Relaxed structures from a DFT study of the reaction Y-O-H* + ZnEt2 → Y-O-ZnEt* + C2H6 (next cycle's ligand exchange; following O-H* + YCp3 → O-Y(C5H5)2* + CpH and then O-Y(C5H5)2* + H2O → O-Y(C5H5)(OH)* + CpH and then O-Y(C5H5)(OH)* + H2O → O-Y(OH)2* + CpH; the grafted Y is bonded to three O and one OH of the surface) on α-cristobalite SiO2(101) with 4.9 single silanols per nm²

They can include metastable forms, forms that only their symmetry keeps from distorting, and reference structures, such as a clean host or a free molecule. Many lattices were held, and may come from another functional. Learned potentials proposed many of the starting structures, and made any amorphous part.

A slab (17 H, 66 O, 32 Si and 1 Y atoms), relaxed in r2SCAN+rVV10 with the first 40 atoms held:
116
Lattice="12.8567 0 0 -2.0524 12.6918 0 0 0 27.5" pbc="T T F"
H 7.08 2.814 6
H 3.353 5.987 6
H -0.375 9.16 6
H 8.755 12.333 6
H 1.73 0.184 6.474
H 10.859 3.357 6.474
H 7.132 6.53 6.474
H 3.405 9.703 6.474
O 5.86 1.102 7.332
O 2.133 4.275 7.332
O 11.262 7.448 7.332
O 7.535 10.621 7.332
Si 6.589 2.542 7.355
Si 2.862 5.715 7.355
Si -0.866 8.888 7.355
Si 8.264 12.061 7.355
Si 2.254 0.294 7.843
O 9.266 0.518 7.774
Si 11.383 3.467 7.843
O 5.539 3.691 7.774
Si 7.656 6.64 7.843
O 1.812 6.864 7.774
Si 3.929 9.813 7.843
O 10.942 10.037 7.774
O 0 2.816 7.898
O 9.129 5.989 7.898
O 5.402 9.162 7.898
O 1.675 12.335 7.898
Si 5.232 0.017 8.345
O 2.383 1.84 8.29
Si 1.505 3.19 8.345
O 11.512 5.013 8.29
Si 10.634 6.363 8.345
O 7.785 8.186 8.29
Si 6.907 9.536 8.345
O 4.058 11.358 8.29
O 7.806 2.577 8.414
O 4.078 5.75 8.414
O 0.351 8.923 8.414
O 9.48 12.096 8.414
Si 9.105 1.722 8.842
Si 5.382 4.895 8.845
O 10.411 2.671 8.869
O 6.68 5.856 8.862
Si 1.65 8.062 8.854
O 2.952 9.021 8.864
Si 10.777 11.237 8.852
O -0.775 12.191 8.867
O 5.283 0.637 9.835
O 10.673 7.018 9.817
O 6.886 10.2 9.826
O 1.527 3.764 9.86
O 8.892 1.138 10.335
O 5.23 4.295 10.329
O 1.466 7.449 10.334
O 10.533 10.671 10.345
Si 4.517 0.437 11.236
O 9.246 5.317 11.202
O 1.675 11.724 11.227
Si 0.918 3.551 11.341
Si 10.011 6.744 11.255
O 5.444 8.555 11.256
Si 6.252 9.948 11.288
O 0.093 2.148 11.374
O 3.59 1.712 11.535
O -0.092 4.78 11.647
O 8.965 7.926 11.599
O 5.245 11.152 11.716
Si 9.404 1.357 11.849
Si 5.713 4.554 11.852
Si 1.959 7.706 11.86
Si 11.064 10.81 11.868
O -0.328 10.175 12.007
O 10.842 0.66 12.075
O 7.181 3.921 12.12
O 3.422 7.068 12.11
O 9.57 2.912 12.234
O 5.855 6.131 12.165
O 2.082 9.28 12.158
O -1.691 12.365 12.326
O 5.648 0.421 12.438
Si 12.379 1.051 12.408
Si 8.73 4.292 12.351
O 11.166 6.757 12.385
Si 4.962 7.463 12.366
O 7.442 9.948 12.385
Si 1.199 10.627 12.361
O 2.053 3.555 12.49
Si 8.741 9.05 12.743
O 8.313 0.645 12.822
Si 3.439 2.746 12.811
O 4.649 3.834 12.806
Si -0.345 5.934 12.756
O 0.907 6.95 12.834
O 10.028 10.024 12.84
Si 4.993 12.347 12.759
O 8.974 4.973 13.813
O 1.373 11.235 13.81
O 12.54 1.705 13.899
O 5.174 8.071 13.855
H 9.889 4.954 14.131
O 3.458 1.944 14.174
O -0.704 5.259 14.198
H 6.086 8.091 14.177
O 8.375 8.338 14.163
H 8.729 7.453 14.314
O 4.58 11.885 14.283
H -0.141 4.533 14.49
H 12.135 1.231 14.632
Y 4.359 0.124 14.914
H 5.182 11.479 14.911
H -0.289 12.07 14.939
H 1.777 0.912 15.051
O 1.979 0.101 15.549
O 5.093 0.009 16.804
H 3.104 12.655 17.755

A slab (2 C, 21 H, 66 O, 32 Si, 1 Y and 1 Zn atoms), relaxed in r2SCAN+rVV10 with the first 40 atoms held:
123
Lattice="12.8567 0 0 -2.0524 12.6918 0 0 0 27.5" pbc="T T F"
H 7.08 2.814 6
H 3.353 5.987 6
H -0.375 9.16 6
H 8.755 12.333 6
H 1.73 0.184 6.474
H 10.859 3.357 6.474
H 7.132 6.53 6.474
H 3.405 9.703 6.474
O 5.86 1.102 7.332
O 2.133 4.275 7.332
O 11.262 7.448 7.332
O 7.535 10.621 7.332
Si 6.589 2.542 7.355
Si 2.862 5.715 7.355
Si -0.866 8.888 7.355
Si 8.264 12.061 7.355
Si 2.254 0.294 7.843
O 9.266 0.518 7.774
Si 11.383 3.467 7.843
O 5.539 3.691 7.774
Si 7.656 6.64 7.843
O 1.812 6.864 7.774
Si 3.929 9.813 7.843
O 10.942 10.037 7.774
O 0 2.816 7.898
O 9.129 5.989 7.898
O 5.402 9.162 7.898
O 1.675 12.335 7.898
Si 5.232 0.017 8.345
O 2.383 1.84 8.29
Si 1.505 3.19 8.345
O 11.512 5.013 8.29
Si 10.634 6.363 8.345
O 7.785 8.186 8.29
Si 6.907 9.536 8.345
O 4.058 11.358 8.29
O 7.806 2.577 8.414
O 4.078 5.75 8.414
O 0.351 8.923 8.414
O 9.48 12.096 8.414
Si 9.105 1.719 8.849
Si 5.382 4.898 8.843
O 10.408 2.673 8.867
O 6.682 5.853 8.865
Si 1.65 8.065 8.857
O 2.956 9.017 8.864
Si 10.777 11.236 8.855
O -0.776 12.192 8.866
O 5.27 0.653 9.83
O 10.662 7.001 9.824
O 6.912 10.189 9.824
O 1.538 3.776 9.855
O 8.891 1.14 10.344
O 5.208 4.327 10.341
O 1.454 7.48 10.349
O 10.542 10.66 10.345
O 1.721 11.631 11.143
Si 4.531 0.357 11.23
O 9.233 5.302 11.228
O 5.484 8.49 11.217
O 0.049 2.117 11.262
Si 0.881 3.51 11.306
Si 10.005 6.728 11.266
Si 6.267 9.904 11.269
O 3.546 1.58 11.595
O -0.112 4.741 11.643
O 8.966 7.913 11.614
O 5.228 11.085 11.664
Si 9.383 1.335 11.872
Si 5.685 4.545 11.867
Si 1.93 7.706 11.885
Si 11.065 10.817 11.873
O -0.327 10.185 12.026
O 10.835 0.682 12.1
O 7.15 3.928 12.14
O 3.407 7.083 12.11
O 9.517 2.891 12.275
O 5.791 6.101 12.284
O 2.051 9.262 12.26
O -1.687 12.379 12.287
O 5.673 0.359 12.411
Si 12.381 1.059 12.378
Si 8.703 4.282 12.377
O 11.167 6.738 12.388
Si 4.943 7.474 12.369
O 7.434 9.924 12.385
Si 1.199 10.646 12.364
O 2.008 3.462 12.472
Si 5.001 12.26 12.738
O 8.305 0.572 12.818
Si 3.387 2.665 12.803
O 4.62 3.75 12.785
Si -0.361 5.889 12.76
O 0.898 6.897 12.837
Si 8.745 9.046 12.753
O 10.024 10.027 12.836
O 1.415 11.389 13.739
O 8.935 4.966 13.841
O 5.153 8.199 13.818
O 12.542 1.733 13.856
H 9.85 4.95 14.162
O -0.732 5.196 14.19
H 6.056 8.164 14.168
O 8.37 8.337 14.172
O 4.656 11.635 14.232
H 0.5 1.529 14.328
O 3.461 1.996 14.252
H 2.978 5.461 14.267
H 8.734 7.459 14.337
H 4.772 10.68 14.338
H -0.298 4.36 14.395
Y 4.553 0.124 14.904
O 6.094 1.81 15.03
Zn 5.004 3.34 15.211
C 3.014 5.424 15.359
H 6.935 1.838 15.493
H 5.136 5.81 15.578
H 2.257 4.701 15.681
H 2.696 6.41 15.72
C 4.405 5.049 15.875
O 2.151 12.474 16.857
H 4.416 5.031 16.971
H 1.908 12.252 17.752

A slab (2 C, 21 H, 66 O, 32 Si, 1 Y and 1 Zn atoms), relaxed in r2SCAN+rVV10 with the first 40 atoms held:
123
Lattice="12.8567 0 0 -2.0524 12.6918 0 0 0 27.5" pbc="T T F"
H 7.08 2.814 6
H 3.353 5.987 6
H -0.375 9.16 6
H 8.755 12.333 6
H 1.73 0.184 6.474
H 10.859 3.357 6.474
H 7.132 6.53 6.474
H 3.405 9.703 6.474
O 5.86 1.102 7.332
O 2.133 4.275 7.332
O 11.262 7.448 7.332
O 7.535 10.621 7.332
Si 6.589 2.542 7.355
Si 2.862 5.715 7.355
Si -0.866 8.888 7.355
Si 8.264 12.061 7.355
Si 2.254 0.294 7.843
O 9.266 0.518 7.774
Si 11.383 3.467 7.843
O 5.539 3.691 7.774
Si 7.656 6.64 7.843
O 1.812 6.864 7.774
Si 3.929 9.813 7.843
O 10.942 10.037 7.774
O 0 2.816 7.898
O 9.129 5.989 7.898
O 5.402 9.162 7.898
O 1.675 12.335 7.898
Si 5.232 0.017 8.345
O 2.383 1.84 8.29
Si 1.505 3.19 8.345
O 11.512 5.013 8.29
Si 10.634 6.363 8.345
O 7.785 8.186 8.29
Si 6.907 9.536 8.345
O 4.058 11.358 8.29
O 7.806 2.577 8.414
O 4.078 5.75 8.414
O 0.351 8.923 8.414
O 9.48 12.096 8.414
Si 9.104 1.719 8.848
Si 5.383 4.899 8.842
O 10.408 2.672 8.868
O 6.683 5.853 8.865
Si 1.648 8.065 8.857
O 2.956 9.015 8.865
Si 10.777 11.236 8.855
O -0.776 12.192 8.866
O 5.269 0.651 9.831
O 10.661 7.001 9.824
O 6.92 10.185 9.825
O 1.544 3.768 9.859
O 8.884 1.138 10.341
O 5.215 4.333 10.342
O 1.441 7.478 10.347
O 10.542 10.662 10.345
O 1.734 11.614 11.139
Si 4.538 0.343 11.234
O 9.253 5.284 11.227
O 5.488 8.477 11.203
O 0.061 2.104 11.268
Si 0.893 3.497 11.312
Si 10.012 6.717 11.268
Si 6.275 9.889 11.268
O 3.549 1.559 11.614
O -0.106 4.724 11.649
O 8.966 7.892 11.627
O 5.233 11.069 11.661
Si 9.385 1.319 11.867
Si 5.695 4.547 11.868
Si 1.929 7.692 11.88
Si 11.068 10.808 11.872
O -0.322 10.175 12.016
O 10.84 0.665 12.075
O 7.16 3.931 12.142
O 3.407 7.063 12.079
O 9.52 2.872 12.279
O 5.795 6.101 12.3
O 2.053 9.245 12.267
O -1.683 12.367 12.302
O 5.683 0.343 12.412
Si 12.381 1.045 12.376
Si 8.717 4.27 12.378
O 11.179 6.73 12.385
Si 4.936 7.47 12.355
O 7.439 9.904 12.387
Si 1.203 10.633 12.359
O 2.019 3.45 12.481
Si 5.008 12.24 12.739
O 8.314 0.55 12.817
Si 3.402 2.658 12.809
O 4.632 3.743 12.778
Si -0.356 5.875 12.761
O 0.909 6.876 12.841
Si 8.751 9.031 12.763
O 10.03 10.015 12.832
O 1.412 11.381 13.732
O 8.955 4.952 13.841
O 5.108 8.222 13.795
O 12.522 1.726 13.853
H 9.872 4.941 14.157
O -0.73 5.181 14.19
H 5.949 8.074 14.25
O 8.397 8.337 14.191
O 4.661 11.602 14.227
O 3.5 2.006 14.267
H 4.771 10.643 14.313
H 0.423 1.448 14.378
H -0.314 4.333 14.385
H 8.762 7.462 14.365
Y 4.562 0.097 14.907
O 6.116 1.757 15.042
H 6.589 5.975 15.087
Zn 5.029 3.307 15.189
H 4.057 5.597 15.156
H 6.956 1.788 15.505
C 4.736 5.097 15.859
C 6.023 5.912 16.023
H 5.816 6.936 16.361
H 4.2 5.045 16.812
H 6.697 5.464 16.76
O 2.136 12.439 16.854
H 1.879 12.197 17.74

A slab (2 C, 21 H, 66 O, 32 Si, 1 Y and 1 Zn atoms), relaxed in r2SCAN+rVV10 with the first 40 atoms held:
123
Lattice="12.8567 0 0 -2.0524 12.6918 0 0 0 27.5" pbc="T T F"
H 7.08 2.814 6
H 3.353 5.987 6
H -0.375 9.16 6
H 8.755 12.333 6
H 1.73 0.184 6.474
H 10.859 3.357 6.474
H 7.132 6.53 6.474
H 3.405 9.703 6.474
O 5.86 1.102 7.332
O 2.133 4.275 7.332
O 11.262 7.448 7.332
O 7.535 10.621 7.332
Si 6.589 2.542 7.355
Si 2.862 5.715 7.355
Si -0.866 8.888 7.355
Si 8.264 12.061 7.355
Si 2.254 0.294 7.843
O 9.266 0.518 7.774
Si 11.383 3.467 7.843
O 5.539 3.691 7.774
Si 7.656 6.64 7.843
O 1.812 6.864 7.774
Si 3.929 9.813 7.843
O 10.942 10.037 7.774
O 0 2.816 7.898
O 9.129 5.989 7.898
O 5.402 9.162 7.898
O 1.675 12.335 7.898
Si 5.232 0.017 8.345
O 2.383 1.84 8.29
Si 1.505 3.19 8.345
O 11.512 5.013 8.29
Si 10.634 6.363 8.345
O 7.785 8.186 8.29
Si 6.907 9.536 8.345
O 4.058 11.358 8.29
O 7.806 2.577 8.414
O 4.078 5.75 8.414
O 0.351 8.923 8.414
O 9.48 12.096 8.414
Si 5.377 4.898 8.839
Si 1.646 8.065 8.849
Si 9.104 1.72 8.853
O 10.409 2.672 8.868
O 6.683 5.848 8.868
O 2.958 9.011 8.866
Si 10.78 11.237 8.852
O -0.775 12.193 8.865
O 5.296 0.66 9.826
O 10.676 6.981 9.833
O 6.934 10.149 9.844
O 1.545 3.777 9.857
O 5.153 4.333 10.33
O 1.406 7.471 10.326
O 10.568 10.652 10.341
O 8.893 1.156 10.355
O 1.834 11.563 11.112
Si 4.595 0.309 11.233
O 0.095 2.094 11.258
Si 0.915 3.491 11.32
O 9.275 5.277 11.269
Si 10.069 6.69 11.294
O 5.578 8.431 11.297
Si 6.353 9.847 11.315
O 3.57 1.485 11.636
O -0.078 4.705 11.7
O 9.026 7.873 11.657
O 5.306 11.017 11.721
Si 5.697 4.481 11.837
Si 1.972 7.654 11.831
Si -1.708 10.819 11.846
Si 9.414 1.317 11.88
O 3.44 6.97 11.912
O 7.169 3.842 11.971
O -0.244 10.175 11.968
O 10.869 0.651 12.051
O 2.136 9.2 12.238
O 9.528 2.861 12.338
O 5.802 6.016 12.346
Si 4.935 7.385 12.348
Si 1.289 10.59 12.33
O -1.625 12.377 12.263
O 5.743 0.317 12.407
Si 12.407 1.037 12.364
Si 8.686 4.238 12.366
O 11.238 6.687 12.403
O 7.532 9.859 12.42
O 2.058 3.406 12.471
O 8.364 0.527 12.836
Si 3.423 2.598 12.815
O 4.678 3.657 12.781
Si -0.277 5.869 12.816
O 0.983 6.875 12.84
Si 8.875 9.025 12.782
O 10.136 10.027 12.837
Si 5.062 12.216 12.761
O 1.497 11.331 13.707
O 4.996 8.132 13.799
O 12.471 1.681 13.854
O 8.83 4.846 13.866
H 8.637 5.78 14.015
H 0.479 1.89 14.222
H 3.203 5.559 14.166
O 8.706 8.272 14.217
O 3.504 1.966 14.283
O -0.409 5.265 14.311
O 4.704 11.611 14.26
H 4.844 10.66 14.373
H 11.736 4.636 14.465
H 4.698 7.612 14.554
Y 4.589 0.069 14.906
H 9.224 8.608 14.952
O 6.121 1.755 15.065
Zn 5.044 3.301 15.184
C 3.249 5.572 15.259
H 6.974 1.792 15.504
H 5.42 5.737 15.466
H 2.423 4.943 15.602
H 3.004 6.594 15.585
C 4.599 5.083 15.794
O 2.218 12.323 16.847
H 4.613 5.115 16.888
H 1.965 12.041 17.722

A slab (2 C, 21 H, 66 O, 32 Si, 1 Y and 1 Zn atoms), relaxed in r2SCAN+rVV10 with the first 40 atoms held:
123
Lattice="12.8567 0 0 -2.0524 12.6918 0 0 0 27.5" pbc="T T F"
H 7.08 2.814 6
H 3.353 5.987 6
H -0.375 9.16 6
H 8.755 12.333 6
H 1.73 0.184 6.474
H 10.859 3.357 6.474
H 7.132 6.53 6.474
H 3.405 9.703 6.474
O 5.86 1.102 7.332
O 2.133 4.275 7.332
O 11.262 7.448 7.332
O 7.535 10.621 7.332
Si 6.589 2.542 7.355
Si 2.862 5.715 7.355
Si -0.866 8.888 7.355
Si 8.264 12.061 7.355
Si 2.254 0.294 7.843
O 9.266 0.518 7.774
Si 11.383 3.467 7.843
O 5.539 3.691 7.774
Si 7.656 6.64 7.843
O 1.812 6.864 7.774
Si 3.929 9.813 7.843
O 10.942 10.037 7.774
O 0 2.816 7.898
O 9.129 5.989 7.898
O 5.402 9.162 7.898
O 1.675 12.335 7.898
Si 5.232 0.017 8.345
O 2.383 1.84 8.29
Si 1.505 3.19 8.345
O 11.512 5.013 8.29
Si 10.634 6.363 8.345
O 7.785 8.186 8.29
Si 6.907 9.536 8.345
O 4.058 11.358 8.29
O 7.806 2.577 8.414
O 4.078 5.75 8.414
O 0.351 8.923 8.414
O 9.48 12.096 8.414
Si 9.102 1.721 8.843
O 10.409 2.669 8.87
Si 5.382 4.897 8.851
O 6.682 5.855 8.862
Si 1.65 8.065 8.855
O 2.954 9.019 8.865
Si 10.779 11.238 8.86
O -0.775 12.194 8.865
O 10.645 7.004 9.826
O 6.943 10.2 9.811
O 5.278 0.609 9.851
O 1.523 3.776 9.853
O 8.846 1.142 10.329
O 1.448 7.474 10.343
O 5.223 4.343 10.354
O 10.57 10.684 10.364
O 9.196 5.335 11.248
O 5.418 8.545 11.169
Si 6.229 9.941 11.223
Si 4.503 0.438 11.253
O 0.014 2.178 11.318
Si 0.866 3.562 11.312
Si 9.974 6.758 11.268
O 1.622 11.75 11.277
O 3.614 1.745 11.525
O 5.196 11.158 11.521
O -0.125 4.81 11.602
O 8.942 7.957 11.603
Si 9.333 1.348 11.852
Si 5.657 4.6 11.895
Si 1.906 7.74 11.878
Si 11.03 10.871 11.912
O 10.778 0.67 12.056
O 3.38 7.124 12.134
O 7.117 3.971 12.197
O 5.794 6.176 12.246
O 2.019 9.308 12.2
O -0.37 10.248 12.154
O 9.474 2.901 12.255
Si 4.92 7.528 12.341
O -1.754 12.434 12.333
Si 12.303 1.11 12.391
Si 8.678 4.304 12.395
O 11.132 6.773 12.396
O 7.362 9.952 12.376
O 5.633 0.382 12.477
O 1.986 3.541 12.474
Si 1.173 10.678 12.454
Si -0.384 5.93 12.743
Si 8.689 9.088 12.738
Si 4.976 12.238 12.687
O 8.246 0.595 12.806
Si 3.382 2.761 12.803
O 4.564 3.882 12.819
O 0.861 6.956 12.839
O 9.952 10.084 12.839
O 12.408 1.852 13.84
O 5.145 8.289 13.774
O 8.963 4.959 13.862
O 1.474 11.286 13.882
H 9.893 4.965 14.138
H 6.052 8.253 14.117
H 4.737 10.521 14.122
O 4.728 11.492 14.125
O 3.396 1.937 14.153
O -0.731 5.195 14.16
O 8.306 8.379 14.157
H -0.304 4.343 14.314
H 8.698 7.518 14.343
H 7.911 11.9 14.358
H 12.026 1.386 14.592
Y 4.5 0.264 14.819
H 10.035 1.577 15.272
H 9.365 12.095 15.333
C 8.266 12.105 15.371
C 9.754 0.731 15.917
Zn 7.841 0.788 16.012
H 7.98 11.251 15.992
O 6.087 0.884 16.064
H 10.171 0.95 16.907
O 3.816 0.504 17.097
H 4.765 0.827 17.145
H 3.243 1.229 17.365

A slab (2 C, 21 H, 66 O, 32 Si, 1 Y and 1 Zn atoms), relaxed in r2SCAN+rVV10 with the first 40 atoms held:
123
Lattice="12.8567 0 0 -2.0524 12.6918 0 0 0 27.5" pbc="T T F"
H 7.08 2.814 6
H 3.353 5.987 6
H -0.375 9.16 6
H 8.755 12.333 6
H 1.73 0.184 6.474
H 10.859 3.357 6.474
H 7.132 6.53 6.474
H 3.405 9.703 6.474
O 5.86 1.102 7.332
O 2.133 4.275 7.332
O 11.262 7.448 7.332
O 7.535 10.621 7.332
Si 6.589 2.542 7.355
Si 2.862 5.715 7.355
Si -0.866 8.888 7.355
Si 8.264 12.061 7.355
Si 2.254 0.294 7.843
O 9.266 0.518 7.774
Si 11.383 3.467 7.843
O 5.539 3.691 7.774
Si 7.656 6.64 7.843
O 1.812 6.864 7.774
Si 3.929 9.813 7.843
O 10.942 10.037 7.774
O 0 2.816 7.898
O 9.129 5.989 7.898
O 5.402 9.162 7.898
O 1.675 12.335 7.898
Si 5.232 0.017 8.345
O 2.383 1.84 8.29
Si 1.505 3.19 8.345
O 11.512 5.013 8.29
Si 10.634 6.363 8.345
O 7.785 8.186 8.29
Si 6.907 9.536 8.345
O 4.058 11.358 8.29
O 7.806 2.577 8.414
O 4.078 5.75 8.414
O 0.351 8.923 8.414
O 9.48 12.096 8.414
Si 9.108 1.721 8.849
O 10.408 2.677 8.866
Si 5.381 4.897 8.851
O 6.681 5.853 8.862
Si 1.649 8.064 8.853
O 2.953 9.02 8.864
Si 10.777 11.236 8.855
O -0.775 12.191 8.865
O 1.517 3.798 9.843
O 10.646 7.014 9.819
O 6.916 10.2 9.816
O 5.276 0.61 9.851
O 1.451 7.462 10.337
O 10.548 10.658 10.345
O 8.917 1.15 10.35
O 5.21 4.34 10.353
Si 4.491 0.448 11.248
O 9.151 5.376 11.227
O 5.399 8.567 11.204
Si 6.218 9.959 11.242
O -0.001 2.179 11.267
Si 0.837 3.572 11.29
Si 9.956 6.784 11.253
O 1.618 11.755 11.284
O 3.591 1.751 11.506
O -0.158 4.812 11.599
O 8.939 7.998 11.575
O 5.198 11.183 11.566
Si 9.361 1.398 11.887
Si 5.637 4.598 11.895
Si 1.899 7.731 11.873
Si 11.026 10.86 11.883
O -0.378 10.218 12.109
O 10.805 0.76 12.2
O 7.099 3.976 12.197
O 5.775 6.174 12.241
O 3.369 7.118 12.15
O 2.019 9.302 12.18
O -1.72 12.431 12.247
O 9.475 2.963 12.251
Si 12.369 1.119 12.401
Si 8.653 4.349 12.386
O 11.109 6.786 12.386
Si 4.907 7.529 12.36
O 7.36 9.972 12.386
Si 1.156 10.658 12.431
O 5.615 0.416 12.478
O 1.957 3.55 12.456
Si -0.411 5.94 12.735
Si 8.688 9.105 12.733
Si 4.974 12.298 12.7
O 8.236 0.658 12.803
Si 3.349 2.764 12.784
O 4.548 3.867 12.82
O 0.843 6.956 12.829
O 9.949 10.107 12.838
O 8.926 5.035 13.841
O 5.138 8.259 13.806
O -0.244 1.768 13.877
O 1.415 11.238 13.879
O 3.294 1.93 14.129
H 9.847 5.01 14.144
H 6.048 8.226 14.139
O 8.322 8.362 14.138
H 0.663 1.718 14.209
O -0.772 5.228 14.159
H 4.733 10.643 14.218
O 4.693 11.611 14.167
H 8.671 7.472 14.272
H -0.331 4.396 14.364
Y 4.399 0.22 14.814
H 7.557 11.681 14.994
H 9.971 0.698 15.197
C 7.934 12.422 15.706
H 8.986 12.178 15.897
O 5.586 0.406 16.521
Zn 7.307 0.105 16.762
O 1.052 12.5 16.782
H 0.707 11.623 16.976
C 7.119 12.443 17.004
H 1.928 12.601 17.232
H 7.207 11.48 17.521
H 9.578 0.5 17.693
